Simulation summary

CsDyZnSe3 (Cmcm), (130) surface, ending in Zn over Cs, from the bulk band edges by DFT-HSE06 (remark: 4f levels left out) -> EA 2.21 eV
zirconium tin oxide (Zr3SnO8) (P-43m), (111) slab, top layer O, then 3 O, from the bulk band edges by DFT-r2SCAN -> EA 2.94 eV
BaCu4S3 (Cmcm), (010) surface, ending in Ba over 2 S, from the bulk band edges by DFT-HSE06 -> EA 2.19 eV
RuP2O7(010) slab (P-1), top layer PO, then O and O, from the bulk band edges by DFT-r2SCAN -> EA 6.61 eV
Ba3Sc2O5S (P4/mmm), (112) surface, ending in Sc over Ba, from the bulk band edges by DFT-r2SCAN -> EA -0.28 eV
TlI-type SnS(131) slab, top layer Sn, then S, from the bulk band edges by DFT-HSE06 -> EA 3.97 eV; vs observed: SnS (Pnma): electron affinity 3.65 eV (single crystal, 300 K, XPS and IPES)
RhF3 (R-3c), (01-12) surface, ending in half a plane of F over F and Rh, from the bulk band edges by DFT-r2SCAN -> EA 6.84 eV
lanthanum yttrium telluride (LaYTe3) (Cmcm), (011) slab, top layer Te, then Te and Te, from the bulk band edges by r²SCAN+rVV10 -> EA 5.10 eV
calcium iron oxide (Ca2Fe3O8) (P-1), (010) slab, top layer O, then O and Fe, from the bulk band edges by r²SCAN+U -> EA 4.82 eV
Rb3Mn2Cl7 (I4/mmm), (001) surface, ending in Cl over Rb, from the bulk band edges by DFT-HSE06 -> EA 0.83 eV
NaLi3BaB6O12(10-11) slab (R-3), top layer O, then Li, B, O, O and 2 O, from the bulk band edges by DFT-HSE06 -> EA 0.67 eV
La3SbN2(011) slab (Pmmn), top layer Sb, then 2 La, from the bulk band edges by DFT-r2SCAN -> EA 2.36 eV
AgInSiSe4(110) slab (I-4), top layer half a layer of Se, then Se and AgSi, from the bulk band edges by r²SCAN+rVV10 -> EA 4.99 eV
platinum tin telluride (PtSnTe) (P213), (110) slab, top layer Pt2SnTe, then 2 Sn, from the bulk band edges by DFT-HSE06 -> EA 4.40 eV
bismuth ruthenium oxide (Bi2RuO6) (C2/m), (20-1) slab, top layer O, then O, O and RuO, from the bulk band edges by DFT-HSE06 -> EA 5.33 eV
hexagonal ZnSe(11-20) slab, top layer ZnSe, then ZnSe, from the bulk band edges by DFT-HSE06 -> EA 3.78 eV; vs observed: ZnSe (cubic, F-43m): electron affinity 4.09 eV